Calculated properties

We ran r²SCAN+rVV10 on a free-standing (100) slab of nonpolar orthorhombic (Pbcn) Hf0.5Zr0.5O2 with 6 cation layers (Miller indices referred to a 4.9 × 5.7 × 5.2 Å cell, alternating Hf and Zr planes, under -3% biaxial strain, clean surfaces) (remark: not checked against measurements; it may have no barrier to the lower form; only metastable) and found that its abs. IP polar displacement, cations vs. anions, film center is 0.081 Å and its out-of-plane polar displacement of cations relative to anions at the film centre (magnitude) is 0.017 Å.